{"compound": "adsorbate-free Mo(110)", "system": "surface Mo atom (bonded to 10 Mo, and to Ni of the adsorbate; level with the adsorbate-free surface's top heavy atom) beside intact adsorbed NiCp2, surface coverage 0.89 nm⁻²", "method": "RPBE ΔSCF on r²SCAN+rVV10 geometries", "remark": "its lab check passed, but had no case like this; partly dissociated, with a bond stretched by over 18%; at best metastable, as a reacted form is lower", "Mo 3d5/2 core-level binding energy relative to E_F (calibrated against one experimental peak) [eV]": 227.69, "Mo 3d5/2 relative binding energy (substrate line set to zero) [eV]": -0.21}